{"compound": "La2RhPt4Ga3", "space_group": "P-4m2", "method": "r2SCAN", "average Bader volume of La [Å3]": 20.6, "average Bader volume of Rh [Å3]": 18.7, "average Bader volume of Pt [Å3]": 22.7, "average Bader volume of Ga [Å3]": 13.8}
{"compound": "AuCa2Si3Zn4", "space_group": "P-4m2, No. 115", "method": "r2SCAN", "average Bader volume of Ca [Å3]": 13.8, "average Bader volume of Au [Å3]": 24.3, "average Bader volume of Zn [Å3]": 15.7, "average Bader volume of Si [Å3]": 22.0}
{"compound": "C3In3Nb4Y2", "space_group": "C2/c, No. 15", "method": "r2SCAN", "average Bader volume of Y [Å3]": 15.5, "average Bader volume of Nb [Å3]": 15.1, "average Bader volume of In [Å3]": 26.3, "average Bader volume of C [Å3]": 13.5}
{"compound": "Al3Hf4Nb", "space_group": "P4/mmm, No. 123", "method": "r2SCAN", "average Bader volume of Hf [Å3]": 17.6, "average Bader volume of Nb [Å3]": 21.6, "average Bader volume of Al [Å3]": 19.9}
{"compound": "In2SeTe2", "space_group": "Cc, No. 9", "method": "r2SCAN+rVV10", "average Bader volume of In [Å3]": 23.5, "average Bader volume of Te [Å3]": 42.3, "average Bader volume of Se [Å3]": 38.3}
{"compound": "FeMnV4", "space_group": "C2/m, No. 12", "method": "r2SCAN", "average Bader volume of V [Å3]": 11.8, "average Bader volume of Mn [Å3]": 14.5, "average Bader volume of Fe [Å3]": 14.9}
{"compound": "Gd2H4Te", "space_group": "R-3m, No. 166", "method": "r2SCAN", "average Bader volume of Gd [Å3]": 16.5, "average Bader volume of H [Å3]": 8.4, "average Bader volume of Te [Å3]": 33.5}
{"compound": "Ag2O5SiTi", "space_group": "P4/nmm, No. 129", "method": "r2SCAN", "average Bader volume of Ag [Å3]": 18.1, "average Bader volume of Ti [Å3]": 7.7, "average Bader volume of Si [Å3]": 2.8, "average Bader volume of O [Å3]": 13.6}
{"compound": "Fe3RhZr2", "space_group": "P63/mmc, No. 194", "method": "r2SCAN", "average Bader volume of Zr [Å3]": 14.3, "average Bader volume of Fe [Å3]": 14.3, "average Bader volume of Rh [Å3]": 19.8}
{"compound": "Ca7Mg2N6", "space_group": "C2/m", "method": "r2SCAN", "average Bader volume of Ca [Å3]": 13.7, "average Bader volume of Mg [Å3]": 5.6, "average Bader volume of N [Å3]": 22.7}
{"compound": "RhYZn3", "space_group": "P21/m, No. 11", "method": "r2SCAN", "average Bader volume of Y [Å3]": 15.2, "average Bader volume of Rh [Å3]": 21.6, "average Bader volume of Zn [Å3]": 15.9}
{"compound": "TmZnGa", "space_group": "P63/mmc", "method": "r2SCAN", "average Bader volume of Tm [Å3]": 16.4, "average Bader volume of Zn [Å3]": 18.5, "average Bader volume of Ga [Å3]": 22.6}